{"compound": "HfCr4Zn3", "space_group": "No. 123", "system": "at the lattice parameters of HfCr4Al3", "method": "GGA-PBEsol", "elastic stiffness coefficient c13 [GPa]": 85.47, "elastic stiffness coefficient c33 [GPa]": 155.3, "elastic stiffness coefficient c44 [GPa]": 90.02, "max. atomic spin moment ms [μB]": 3.104, "ν (Hill average)": 0.258, "longitudinal wave velocity of the polycrystalline aggregate [km s⁻¹]": 4.949}
{"compound": "Ca2VO4", "space_group": "No. 139", "method": "r²SCAN", "elastic stiffness coefficient c13 [GPa]": 111.8, "elastic stiffness coefficient c33 [GPa]": 261.6, "elastic stiffness coefficient c44 [GPa]": 89.94, "max. atomic spin moment ms [μB]": 0.815, "ν (Hill average)": 0.272, "longitudinal wave velocity of the polycrystalline aggregate [km s⁻¹]": 8.470}
{"compound": "Mg3Al2O6", "space_group": "No. 160", "method": "GGA-PBEsol", "elastic stiffness coefficient c13 [GPa]": 94.84, "elastic stiffness coefficient c33 [GPa]": 278.5, "elastic stiffness coefficient c44 [GPa]": 51.38, "ν (Hill average)": 0.346, "longitudinal wave velocity of the polycrystalline aggregate [km s⁻¹]": 8.496, "speed of sound (shear waves, polycrystal) [km s⁻¹]": 4.119}
{"compound": "LiTaF6", "space_group": "P42/mcm", "method": "GGA-PBEsol", "elastic stiffness coefficient c13 [GPa]": 15.49, "elastic stiffness coefficient c33 [GPa]": 51.48, "elastic stiffness coefficient c44 [GPa]": 5.42, "ν (Hill average)": 0.368, "longitudinal wave velocity of the polycrystalline aggregate [km s⁻¹]": 2.928, "speed of sound (shear waves, polycrystal) [km s⁻¹]": 1.339}
{"compound": "K2InH5", "space_group": "No. 123", "method": "GGA-PBEsol", "elastic stiffness coefficient c13 [GPa]": 9.49, "elastic stiffness coefficient c33 [GPa]": 63.71, "elastic stiffness coefficient c44 [GPa]": 9.97, "ν (Hill average)": 0.251, "longitudinal wave velocity of the polycrystalline aggregate [km s⁻¹]": 3.655, "speed of sound (shear waves, polycrystal) [km s⁻¹]": 2.108}
{"compound": "BaPbO2", "space_group": "No. 123", "method": "HISS", "elastic stiffness coefficient c13 [GPa]": 57.74, "elastic stiffness coefficient c33 [GPa]": 169.5, "elastic stiffness coefficient c44 [GPa]": 39.67, "ν (Hill average)": 0.298, "longitudinal wave velocity of the polycrystalline aggregate [km s⁻¹]": 4.285, "speed of sound (shear waves, polycrystal) [km s⁻¹]": 2.299}
{"compound": "Au4MnSe4", "space_group": "No. 121", "method": "GGA-PBEsol", "elastic stiffness coefficient c13 [GPa]": 64.14, "elastic stiffness coefficient c33 [GPa]": 105.2, "elastic stiffness coefficient c44 [GPa]": 10.54, "max. atomic spin moment ms [μB]": 3.907, "ν (Hill average)": 0.414, "longitudinal wave velocity of the polycrystalline aggregate [km s⁻¹]": 2.986}
{"compound": "Ti2Ir2Co2ZnAl", "space_group": "P-4m2", "method": "GGA-PBEsol", "elastic stiffness coefficient c13 [GPa]": 204.6, "elastic stiffness coefficient c33 [GPa]": 255.4, "elastic stiffness coefficient c44 [GPa]": 122.5, "max. atomic spin moment ms [μB]": 0.567, "ν (Hill average)": 0.365, "longitudinal wave velocity of the polycrystalline aggregate [km s⁻¹]": 5.295}
{"compound": "SrAg2", "space_group": "No. 191", "method": "GGA-PBEsol", "elastic stiffness coefficient c13 [GPa]": 28.77, "elastic stiffness coefficient c33 [GPa]": 42.85, "elastic stiffness coefficient c44 [GPa]": 20.85, "ν (Hill average)": 0.320, "longitudinal wave velocity of the polycrystalline aggregate [km s⁻¹]": 3.243, "speed of sound (shear waves, polycrystal) [km s⁻¹]": 1.669}
{"compound": "IrSb", "space_group": "P63/mmc", "method": "GGA-PBEsol", "elastic stiffness coefficient c13 [GPa]": 118.9, "elastic stiffness coefficient c33 [GPa]": 359.4, "elastic stiffness coefficient c44 [GPa]": 77.60, "ν (Hill average)": 0.339, "longitudinal wave velocity of the polycrystalline aggregate [km s⁻¹]": 4.469, "speed of sound (shear waves, polycrystal) [km s⁻¹]": 2.204}
{"compound": "Fe2CuCo2NiGa2", "space_group": "No. 115", "method": "GGA-PBEsol", "elastic stiffness coefficient c13 [GPa]": 180.9, "elastic stiffness coefficient c33 [GPa]": 237.9, "elastic stiffness coefficient c44 [GPa]": 111.6, "max. atomic spin moment ms [μB]": 2.550, "ν (Hill average)": 0.343, "longitudinal wave velocity of the polycrystalline aggregate [km s⁻¹]": 5.555}
{"compound": "ordered Mg0.25Cd0.5Zn0.25S", "space_group": "No. 111", "method": "r²SCAN", "elastic stiffness coefficient c13 [GPa]": 56.81, "elastic stiffness coefficient c33 [GPa]": 80.65, "elastic stiffness coefficient c44 [GPa]": 31.45, "ν (Hill average)": 0.350, "longitudinal wave velocity of the polycrystalline aggregate [km s⁻¹]": 4.847, "speed of sound (shear waves, polycrystal) [km s⁻¹]": 2.325}
{"compound": "MnNi2Al3", "space_group": "No. 123", "method": "GGA-PBEsol", "remark": "not the ground state", "elastic stiffness coefficient c13 [GPa]": 139.6, "elastic stiffness coefficient c33 [GPa]": 183.8, "elastic stiffness coefficient c44 [GPa]": 134.3, "max. atomic spin moment ms [μB]": 2.063, "MCA energy (positive for easy-axis anisotropy) [meV per atom]": 0.048, "MCA energy density (+ easy axis, − easy plane) [MJ/m³]": 0.638}
{"compound": "CaLa2GeO6", "space_group": "No. 148", "method": "r²SCAN", "elastic stiffness coefficient c13 [GPa]": 84.11, "elastic stiffness coefficient c33 [GPa]": 237.4, "elastic stiffness coefficient c44 [GPa]": 47.96, "ν (Hill average)": 0.323, "longitudinal wave velocity of the polycrystalline aggregate [km s⁻¹]": 5.931, "speed of sound (shear waves, polycrystal) [km s⁻¹]": 3.033}
{"compound": "ZrPt3", "space_group": "I4/mmm", "method": "r²SCAN", "elastic stiffness coefficient c13 [GPa]": 187.0, "elastic stiffness coefficient c33 [GPa]": 339.3, "elastic stiffness coefficient c44 [GPa]": 116.8, "ν (Hill average)": 0.314, "longitudinal wave velocity of the polycrystalline aggregate [km s⁻¹]": 4.644, "speed of sound (shear waves, polycrystal) [km s⁻¹]": 2.417}
{"compound": "Rb2PtC6N6", "space_group": "No. 162", "method": "GGA-PBEsol", "elastic stiffness coefficient c13 [GPa]": 13.45, "elastic stiffness coefficient c33 [GPa]": 17.28, "elastic stiffness coefficient c44 [GPa]": 9.53, "ν (Hill average)": 0.351, "longitudinal wave velocity of the polycrystalline aggregate [km s⁻¹]": 2.942, "speed of sound (shear waves, polycrystal) [km s⁻¹]": 1.411}